At the RPBE ΔSCF on r²SCAN+rVV10 geometries level, a surface Ru atom (bonded to O and 9 Ru, and to Cl of the adsorbate; 1.1 Å below the adsorbate-free surface's top heavy atom; one of 3 alike) beside reacted ClF3 (split into Cl (on Ru) and 3 × F (on Ru)) on Ru(0001)-(2×2) with 0.25 ML of O in hcp sites (adsorbed at an areal density of 0.99/nm²) (remark: its lab check passed, but had no case like this; other products may be lower) shows a Ru 3d5/2 binding energy (referenced to the Fermi level, calibrated to one measured line) of 280.20 eV and a Ru 3d5/2 CLS relative to the substrate component of 0.21 eV.
According to RPBE ΔSCF on r²SCAN+rVV10 geometries, a surface Ru atom (bonded to H, 6 Al and 4 Ru, and to 2 C of the adsorbate; 0.2 Å above the adsorbate-free surface's top heavy atom; one of 2 alike) beside reacted GaEt3 (split into C2H5Ga (on Al and Ru) and 2 × C2H5 (on Ru)) on pristine RuAl(110) (adsorbed at an areal density of 1.00/nm²) (remark: its lab check passed, but had no case like this; its calibration, in a metal, may not carry over; other products may be lower) has a Ru 3d5/2 binding energy (referenced to the Fermi level, calibrated to one measured line) of 279.16 eV.